Simulation summary

An indium substitutional on palladium (InPd) in CsCl-type PdMn (1 in 16) was studied in r²SCAN (remark: not the ground state; doubtful), where its substitution energy equals 1.05 eV.
Within r²SCAN, a cobalt substitutional on iron (CoFe) (next to 8 Fe) in D03 GaFe3 (1 in 24) is found to have a substitution energy of -0.11 eV.
In substituting for Tl in CaTl2O4 (Cmcm) (1 in 12) was studied in BEEF-vdW (remark: doubtful: it includes the strain energy of another functional's geometry), where its substitution energy equals -2.29 eV.
Within PBEsol+D3, a strontium substitutional on potassium (SrK) in TlKCl2 (P4/mmm) (1 in 8) is found to have a substitution energy of -0.20 eV.
A tin substitutional on antimony (SnSb) (site 2 of 2) in AuSb4Te7 (P-3m1) (1 in 12) was studied in rVV10, where its substitution energy equals -0.28 eV.
Within PET-OMAD-S (machine-learned potential), a scandium substitutional on aluminum (ScAl) (6-fold site) in Al3Pt2 (P-3m1) (1 in 18) is found to have a substitution energy of -0.04 eV.
Within HSE, a copper substitutional on aluminum (CuAl) in AlCo2Ta (Fm-3m) (1 in 8) is found to have a substitution energy of 2.81 eV.
Ta substituting for Nb in LaNb2Al4 (I4/mmm) (1 in 8) was studied in SCAN+rVV10 (remark: doubtful: it includes the strain energy of another functional's geometry), where its substitution energy equals 0.24 eV.
Te substituting for As in In2Ga5As2Sb5 (Imm2) (1 in 4) was studied in AM05 (remark: doubtful: it includes the strain energy of another functional's geometry), where its substitution energy equals 0.25 eV.
Within SOGGA, Ti substituting for Ta (site 1 of 2) in TaRh (Pmma) (1 in 12) (remark: doubtful: it includes the strain energy of another functional's geometry) is found to have a substitution energy of -0.37 eV.
Within SevenNet-l3i5 (machine-learned potential), an aluminum substitutional on nickel (AlNi) in Ag3Ni2La (P6/mmm) (1 in 12) is found to have a substitution energy of -0.98 eV.
Within r2SCAN+SOC, a bismuth substitutional on tin (BiSn) in SnTi2 (P63/mmc) (1 in 12) is found to have a substitution energy of 1.05 eV.
Within GGA-PBEsol, Pt substituting for Ir in Ir3Sn7 (Im-3m) (1 in 12) is found to have a substitution energy of 0.16 eV.
Within r2SCAN+D3(BJ)-ATM, a ruthenium substitutional on cadmium (RuCd) in CdSiP2 chalcopyrite (1 in 8) is found to have a substitution energy of 1.35 eV.
A nitrogen substitutional on oxygen (NO) in MnBaCO3F2 (P63/m) (1 in 18) was studied in r2SCAN+rVV10, where its substitution energy equals 3.24 eV.
A tin substitutional on titanium (SnTi) (3-fold site) in Ti8C5 (R-3m) (1 in 16) was studied in HSE, where its substitution energy equals 2.48 eV.
Si substituting for N (site 2 of 2) in Mg3HfTi2N6 (C2/m) (1 in 18) was studied in PET-OMat-S (machine-learned potential), where its substitution energy equals 6.75 eV.
Within GGA-PBEsol, a zinc substitutional on gallium (ZnGa) in Ga2Mg5 (C2/c) (1 in 8) is found to have a substitution energy of 0.35 eV.
Within PET-MAD-S 1.6 (machine-learned potential), a gallium substitutional on mercury (GaHg) (2-fold site) in Hg2OCl (P-1) (1 in 16) is found to have a substitution energy of -2.39 eV.
Within MACE-MPA-0 (machine-learned potential), a zinc substitutional on gallium (ZnGa) (site 1 of 2) in Al2Ga3InAs6 (C2) (1 in 12) is found to have a substitution energy of 0.24 eV.
Within r²SCAN, a copper substitutional on germanium (CuGe) in α-PbO2-type GeO2 (1 in 8) is found to have a substitution energy of 5.41 eV.
Within r2SCAN-L, a hafnium substitutional on tantalum (HfTa) in MoNb2Ta2P5 (P-6m2) (1 in 6) (remark: doubtful: it includes the strain energy of another functional's geometry) is found to have a substitution energy of -0.54 eV.
Within SevenNet-l3i5 (machine-learned potential), a tin substitutional on zinc (SnZn) in sphalerite ZnTe (1 in 16) is found to have a substitution energy of 0.95 eV.
A gallium substitutional on aluminum (GaAl) in ordered In0.5Al0.5B2N3 (P3m1) (1 in 4) was studied in r2SCAN+rVV10, where its substitution energy equals 2.07 eV.
Within r²SCAN, a niobium substitutional on titanium (NbTi) in a sheet of PtTiSe4 (1 in 6) is found to have a substitution energy of 1.41 eV.
Within SevenNet-0 (machine-learned potential), a tin substitutional on aluminum (SnAl) in L12 Al3Ti (1 in 24) is found to have a substitution energy of 0.50 eV.
Within HSE, a zinc substitutional on copper (ZnCu) in AlCuS2 (P-4m2) (1 in 16) (remark: doubtful: it includes the strain energy of another functional's geometry) is found to have a substitution energy of 1.65 eV.
A palladium substitutional on gold (PdAu) (next to 4 Ag, 2 Au and 6 Zn) in Zn5Ag2Au5 (C2/m) (1 in 15) was studied in GGA-PBEsol, where its substitution energy equals -0.53 eV.
Within GGA-PBEsol, Hf substituting for Ta in TiTa2W3 (P4/mmm) (1 in 8) is found to have a substitution energy of 0.66 eV.
A substitutional cadmium dopant (CdNa) in bcc Na (1 in 32) was studied in PET-OMat-S (machine-learned potential), where its substitution energy equals -0.16 eV.
A calcium substitutional on yttrium (CaY) in ThSi2-type YSi2 (1 in 10) was studied in r²SCAN, where its substitution energy equals 0.60 eV.
Bi substituting for Ge (8-fold site) in La2ScRh4Ge3 (C222) (1 in 9) was studied in r2SCAN+D3(BJ) (remark: doubtful: it includes the strain energy of another functional's geometry), where its substitution energy equals 0.51 eV.